Simulation summary

the second transition state in the aqueous cleavage of the Si-C bond of SiF3-CH2SiH3 (a cluster model of SiC or SiCO) by F⁻ (3 further explicit waters, etchant at 1 mol/L, associative path; at this point: Si-O forms) was studied in ωB97M-V/SMD//B3LYP-D4, where its WBI of the Si–C bond to the leaving group equals 0.72, its IAO atomic charge at the Si centre equals 1.93 e, its IAO charge on the leaving C equals -1.14 e and its Si-O WBO (bond being formed) equals 0.11.
Within r²SCAN, the (0001) ESF in InP (P63mc) is found to have an expansion normal to the fault plane of -0.026 Å and a change in electron potential energy across the fault in the direction of the cation face of -0.041 eV.
Within LAK on r²SCAN geometries, an O vacancy (charge +1; the missing O was bonded to 3 In and 1 Zn; nearest metals In at 2.1 Å, In at 2.5 Å, Zn at 2.6 Å, In at 2.9 Å and Zn at 3.4 Å) in amorphous In-Zn mixed oxide with a molar In-to-Zn ratio of 1:1 (remark: not checked against measurements; a learned potential made the glass; it may ionize in a larger cell; this form is never the stable one in HSE06) is found to have a standard deviation of the full EPR spectrum due to In, Ga and H hyperfine splittings of 436.2 mT, a standard deviation of the full EPR spectrum due to In, Ga and H hyperfine splittings excluding the largest-contributing nucleus of 30.3 mT and a spin-density participation ratio normalised to a cell of about 160 atoms of 0.047.
the gas-phase abstraction SiH3CH3 + OH → SiH3CH2 + H2O was studied in ωB97X-D3(BJ), where its ΔrS(298 K, 1 bar) equals 19.9 J/(mol K) and its zero-point energy correction to the reaction enthalpy equals -3.4 kJ mol⁻¹.
the gas-phase reaction SnH3(NEt2) → SnH2(NEt2) + H was studied in a collision-limit estimate on PBE0-D3(BJ) (remark: not checked against measurements), where its upper-bound log10 k(p→∞) at 200 °C, with k in s⁻¹ equals -14.5, its upper-bound log10 k(p→∞) at 300 °C, with k in s⁻¹ equals -9.0 and its upper-bound log10 k(p→∞) at 400 °C, with k in s⁻¹ equals -5.2.
P_Al in α-Al2O3 (total spin moment of 0 μB in the 0 charge state and 1 μB in the -1 charge state) was studied in DD-r²SCAN + one-dimensional multiphonon theory with HSE06 coupling (remark: from an extrapolated curve; such values missed their lab check badly, and real capture can be far faster), where its electron capture cross section by direct multiphonon emission at 300 K for the defect in charge state 0 equals 3.2e-16 cm².
Within LAK on r²SCAN geometries, an O vacancy holding two H (charge +1; as two H on metals; the missing O was bonded to 2 In and 2 Zn; nearest metals Zn at 1.9 Å, In at 2.1 Å, In at 2.3 Å, Zn at 3.0 Å and Zn at 3.4 Å) in amorphous In-Zn mixed oxide with a molar In-to-Zn ratio of 1:2 (remark: not checked against measurements; a learned potential made the glass; this form is never the stable one in HSE06) is found to have a standard deviation of the full EPR spectrum due to In, Ga and H hyperfine splittings of 15.5 mT, a standard deviation of the full EPR spectrum due to In, Ga and H hyperfine splittings excluding the largest-contributing nucleus of 7.6 mT and a spin-density participation ratio normalised to a cell of about 160 atoms of 0.055.
Within ωB97X-D3(BJ), gaseous SiH2I is found to have a permanent dipole moment of 0.90 D.
polar o-Hf0.5Zr0.5O2 with 3.12% of the cations replaced by Sr and 1.56% of the O sites left vacant as compensation ((111) film, -1% epitaxial strain, one Zr16Hf15SrO63 SQS supercell) was studied in HSE06 on r²SCAN+rVV10 geometries (remark: not checked against measurements), where its calculated VBM–CBM gap (counting any defect levels) equals 5.19 eV.
Within ωB97M-V/SMD//B3LYP-D4, the third transition state in the aqueous oxidation of the Si-Si bond of Si(OH)3-SiH3 (a cluster model of silicon) by H2O2 with HCl (3 further explicit waters, etchant at 1 mol/L, its parts already together, multistep oxidation; at this point: Si-O forms, Si-Si breaks, O-O breaks and H transfer) is found to have a WBI of the Si–Si bond to the leaving group of 0.66, an IAO atomic charge at the Si centre of 1.61 e and an IAO charge on the leaving Si of 0.30 e.
Within ωB97M-V//ωB97X-D3(BJ), the gas-phase dissociation allyl⁻ → CH2CHCH + H⁻ (parent molecule: allyl radical) (remark: not checked against measurements) is found to have a fragmentation energy at 0 K of 4.38 eV.
Within PBEsol (partly with r²SCAN force constants) + T-matrix and Boltzmann transport, Ni_Ga in ZB GaAs (1 × 10^20 defects per cm^3, each with charge -1 and 2 unpaired electrons, no phonon scattering by free carriers) (remark: the same calculation in r2SCAN missed its lab check on dopants that give free carriers; the defect's scattering is probably a little low; leaves out scattering by the defect's spin or reorientation; from a small supercell, whose images affect the defect strongly; sensitive to a small gap between the defect's levels) is found to have a κL (300 K, defect IFC perturbation only) of 17.6 W m⁻¹ K⁻¹.
Within rev-vdW-DF2//r²SCAN+rVV10, the etch step (*N)3Si(OH) + H2O(g) → (*N)2Si(OH)2 + *NH (H2O breaking the Si-N back bond) on β-Si3N4(10-10) with NH2 and NH coverages of 4.5 and 4.5 nm⁻² (1.32 nm² surface cell) (remark: not checked against measurements) is found to have a pre-reaction adsorption energy (negative = favorable) of -0.59 eV and a relative energy of the product at the best site found (separated reactants as zero) of -0.27 eV.
The v_Si–O_i complex in Si-I (total spin moment of 0 μB in the 0 charge state and 1 μB in the -1 charge state) was studied in r²SCAN (remark: such energies were too low in their lab check), where its vertical photoionization energy for electron emission from charge state -1 equals 0.26 eV, its classical (Franck-Condon) emission energy for radiative hole capture at charge -1 equals 0.52 eV and its vertical photoionization energy for hole emission from charge state 0 equals 0.73 eV.
Within transition-state theory on r²SCAN+rVV10, the reaction Ta(NMe2)5 → C10H29N5Ta* + H* (by C-H scission; Ta(NMe2)5 = pentakis(dimethylamido)tantalum) at a full inhibitor layer of butanethiol (bound by BuSH → C4H9S* + ½ H2; 6.1 per nm²) on clean Cu(111) surface (1.48 nm² supercell, gas pressure 10 Pa) (remark: not checked against measurements; a surface atom is drawn up, over an unknown barrier; from a constrained structure, not a true saddle; the final products' energy is unknown; with estimated vibrations) is found to have a base-10 logarithm of the per-site net rate in s⁻¹ at 150 °C, assuming no competing reactions of -59.3, a base-10 logarithm of the per-site net rate in s⁻¹ at 250 °C, assuming no competing reactions of -48.3 and a base-10 logarithm of the per-site net rate in s⁻¹ at 350 °C, assuming no competing reactions of -40.8.
Within r²SCAN+SOC, CaIn2 (P63/mmc) (at the r2SCAN equilibrium geometry) is found to have an average Fermi velocity of 6.21 ×10⁵ m/s.